According to DFT (PBEsol), the band of the Mo-N stretch of NH2 bonded to Mo (mixed with the motion of the slab's own bonds; one mode per cell) at the reacting site after the step O-MoOCl3* + NH3 → O-MoOCl2(NH2)* + HCl (earlier: MoOCl4 binds at O-H and loses Cl as HCl) on α-cristobalite SiO2(101) with 4.9 single silanols per nm² (1.6 nm² cell) (remark: not checked against measurements; the product may have lower forms; less sure, as it couples to atoms that were held) has an I_IR per cell (E ⊥ surface) of 0.1 km/mol.